ScZrBi (space group P4/nmm)
functional: hybrid DFT (HSE06)
mean density of states in a window of roughly ±0.2 eV centred on E_F: 0.674 states/eV per atom

RbVBr3, (10-10) slab, with a thickness of about 13 Å
functional: BEEF-vdW
total magnetic moment per atom: 0.60 μ_B/atom

V3C, (100) slab, around 8 angstroms thick, outermost vanadium swapped out for tungsten
functional: DFT (r2SCAN)
work function Φ: 4.78 eV

NaBeP(100) surface (space group P4/nmm), t_film = 5.6 Å
functional: vdW-DF3-opt1
surface energy γ: 0.77 J/m²

KTlSe2(100) surface (space group I4/mcm), t_film = 12.0 Å
functional: DFT (LDA)
conduction band minimum below the vacuum level: 4.49 eV

WSnS4 (space group Pmmn), sheet, 2 layers
functional: rVV10
work function Φ: 6.06 eV

IrPtSn4 (space group P4/mmm)
functional: DFT (r2SCAN)
mean density of states in a window of roughly ±0.2 eV centred on E_F: 0.226 states/eV per atom

Te2Se (space group R3m)
functional: TASK
hole effective mass m_h* harmonically averaged over directions: 0.362 mₑ

Bi3InTe6 (space group Cmc2_1), neutral interstitial H, 40 atoms per supercell
functional: hybrid DFT (HSE06)
calculated largest energy gap near the Fermi level: 0.880 eV
calculated highest occupied to lowest unoccupied eigenvalue gap: 0.000 eV

TiRh2Si (space group I4/mmm), neutral vacant Si site, 32 atoms per supercell
functional: hybrid DFT (HSE06)
mean density of states in a window of roughly ±0.4 eV centred on E_F: 0.265 states/eV per atom

Sc2Pt5Ge (space group Pbam), Lu substituting for Sc, 1 in 8
functional: DFT-PBEsol
mean density of states in a window of roughly ±0.4 eV centred on E_F: 0.530 states/eV per atom

ordered In0.4Al0.6Sb (space group Cm), Ga-for-In substitution, 1-in-6 replacement
functional: hybrid DFT (HSE06)
calculated largest energy gap near the Fermi level: 1.261 eV
calculated highest occupied to lowest unoccupied eigenvalue gap: 1.261 eV

GaScAlN2P (space group Cm)
functional: DFT (r2SCAN)
remark: doubtful
hole effective mass m_h* harmonically averaged over directions: 0.505 mₑ

Ba2PtPd (space group P21/m), (010) surface, 9.2 Å film
functional: DFT-PBEsol
surface energy γ: 0.69 J/m²

beta-Y2Si2O7 (space group C2/m), Te substituting for Si, 1 in 6
functional: r2SCAN0
calculated largest energy gap near the Fermi level: 5.742 eV
calculated highest occupied to lowest unoccupied eigenvalue gap: 5.742 eV

Cd4SSe3 (space group C2/m), neutral Se vacancy (site 1 of 2), 32-atom cell, from the pure elements
functional: r2SCAN+D3(BJ)-ATM
remark: doubtful: it includes the strain energy of another functional's geometry
energy of formation: 2.47 eV